NiSi(111), Ni/Si-terminated: cyclo[C(CCH2)CCHCHCH]* → cyclo[C(CCH)CCHCHCH]* + H* by optB88-vdW//rev-vdW-DF2 (remark: not checked against measurements) => reaction energy (each species adsorbed separately) -0.38 eV
elementary step (CH3)3CN* → CH3C(CH2)(CH3)N* + H* on Cl-covered Mo(110) with 7.1 preadsorbed Cl atoms per nm², 1.12 nm² cell by optB88-vdW//rev-vdW-DF2 (remark: the same calculation in rev-vdW-DF2 missed its lab check on clean surfaces' barriers; the layer rearranges into a higher form than its reference, and a lower one may exist) => activation barrier from the adsorbed reactant 1.10 eV, reverse activation barrier from the separately adsorbed products 0.48 eV, energy of the transition state less that on the clean surface, both relative to the gas 1.44 eV
AlRu [No. 221], vacancy-mediated migration of cobalt, on Al's site, paired with a vacancy of Al, rich limits set by the pure elements or spontaneous vacancies, ignoring other compounds by RPBE on r2SCAN geometries (remark: the same calculation in r2SCAN missed its lab check; an upper bound; the vacancy wasn't relaxed in its final electronic state; diffusion in real samples may be far faster) => activation energy of diffusion with equilibrium vacancies (Ru-rich) 5.16 eV, activation energy of diffusion with equilibrium vacancies (Al-rich) 6.43 eV
wurtzite AlN with Sc on 25% of the cation sites, (0001) film at -3% biaxial strain, one quasi-random Al36Sc12N48 cell by r2SCAN+rVV10 => effective coordination number of Al 4.0, mean bond length of Al 1.878 Å, effective coordination number of Sc 4.0, mean bond length of Sc 2.045 Å, effective coordination number of N 3.8, mean bond length of N 1.906 Å
hydroxylated α-Al2O3(0001), with 15.3 bridging OH per nm², Al atom (in C4H10AlO; bonded to O and C, and to 2 O of the surface) of the adsorbed product of the step O-H* + AlMe2(OiPr) → O-AlMe(OiPr)* + CH4, coverage 0.73 per nm² by HSE06 ΔSCF on r2SCAN+rVV10 geometries (remark: its lab check passed, but had no case like this; its calibration, in a metal, may not carry over; the product may have lower forms) => core-level Al 2p3/2 binding energy (from the vacuum level of the adsorbate-free surface, calibrated to one measured line) 77.34 eV
fluorinated m-HfO2(-111) at a coverage of 18.3 F atoms nm⁻², C atom (bonded to 3 H and C; one of 2 alike) of intact adsorbed iPrOH, coverage 0.76 per nm² by r2SCAN on r2SCAN+rVV10 geometries (remark: the surface is metastable, as it has a lower form; a bond of the surface opens) => Bader charge of C (ground state) -0.04 e, Bader charge of C (with the core hole, counting its charge) -1.09 e, adsorbate's gain of Bader electrons with the core hole (which overstates the charge transfer) 0.08
hydroxylated wurtzite ZnO(0001) surface with 5.6 OH per nm² in bridge sites, surface Zn atom (bonded to 5 O; 1.1 Å below the adsorbate-free surface's top heavy atom; one of 2 alike) beside intact adsorbed MeOH, coverage 0.92 per nm² by r2SCAN on r2SCAN+rVV10 geometries (remark: the slab has an unscreened polarization field; a bond of the surface opens) => Bader charge of Zn (ground state) 1.36 e, Bader charge of Zn (with the core hole, counting its charge) 1.93 e, range of the initial-state Zn 2p3/2 shifts over the like atoms (highest less lowest) 0.06 eV
O adatom layer on CoSi2(110) terminated by both Co and Si atoms, 1.21 nm² cell by RPBE//rev-vdW-DF2 (remark: not checked against measurements; the surface itself rearranges; at best metastable in rev-vdW-DF2; may be far too high, as forms that rebuild the surface were set aside) => mean formation energy per adsorbate (17.3 per nm², against O2(g)) -2.90 eV
tetragonal P42/nmc Hf0.5Zr0.5O2 with La and Ta substituting 3.12% and 3.12% of the cations, respectively, stress-free, one quasi-random Hf15Zr15LaTaO64 cell by LDA (remark: the same calculation in r2SCAN+rVV10 missed its lab check; functionals disagree widely) => mean static permittivity (at fixed strain) 56.1, lowest principal static permittivity (at fixed strain) 20.3, middle principal static permittivity (at fixed strain) 67.3, highest principal static permittivity (at fixed strain) 80.7
gas-phase reaction SbH2(NiPr2) → SbH3 + iPrN=CMe2 by transition-state theory on CCSD(T)//PBE0-D3(BJ) (remark: not checked against measurements) => log10 of the high-pressure rate constant in s⁻¹ (200 °C) -16.0, log10 of the high-pressure rate constant in s⁻¹ (300 °C) -10.8, log10 of the high-pressure rate constant in s⁻¹ (400 °C) -7.2
free-standing hexagonal BN monolayer with one B atom replaced by Pb by rev-vdW-DF2 (remark: such values missed their lab check) => transition level above valence band (+1/0) -0.39 eV, transition level relative to the vacuum level (+1/0) -6.36 eV, transition level above valence band (0/-1) 1.51 eV, transition level relative to the vacuum level (0/-1) -4.46 eV
H2F3⁻-induced Si–Si cleavage of Si(SiH3)(OH)2-SiH3 in water (cluster model for Si), 3 further explicit waters, etchant at 1 mol/L, an alternative to the lowest path found, associative path by ωB97M-V/C-PCM//B3LYP-D4 (remark: this method missed its lab check) => Gibbs energy barrier at 25 °C (largest rise from the reactants or any minimum reached first) 65.6 kJ/mol
free-standing (110) slab of monoclinic (P21/c) Hf0.5Zr0.5O2 with 8 cation layers, Hf and Zr in alternate planes, in-plane lattice relaxed, with areas as cut, bare by r2SCAN+rVV10 (remark: not checked against measurements; the k-mesh can miss a band edge) => ionisation energy (mean of both faces) 6.08 eV, electron affinity (mean of both faces) 1.86 eV, calculated band gap (counting any surface states) 4.22 eV
nitrogen transfer from adsorbed CH2N to the Si-terminated (10-11) surface of hexagonal MoSi2 to form adsorbed CH2 by rev-vdW-DF2 (remark: not checked against measurements) => reaction energy (each species adsorbed separately) -0.13 eV
bare, unpassivated (10-10) AlN, surface Al atom (bonded to 4 N, and to Mg of the adsorbate; 0.9 Å below the adsorbate-free surface's top heavy atom) beside intact adsorbed MgCp2, coverage 1.08 per nm² by r2SCAN+rVV10 (remark: partly dissociated, with a bond stretched by over 18%) => shortest bond length Al-N 1.87 Å, longest bond length Al-N 1.89 Å, bond length Al-Mg (to the adsorbate) 2.62 Å
bond-switch-generated a-SiO2 of normal density, one Ne atom, at one cell's bottleneck, in a ring of 8 Si and 8 O atoms, centred 2.15 Å from the nearest atom of the undisturbed glass, closest contact Ne to O 2.43 Å, at the transition state by r2SCAN+rVV10 (remark: the glass is a bond-switching model) => Bader charge of Ne -0.03 e, largest displacement of an atom of the glass 0.30 Å, strain energy of the glass 0.18 eV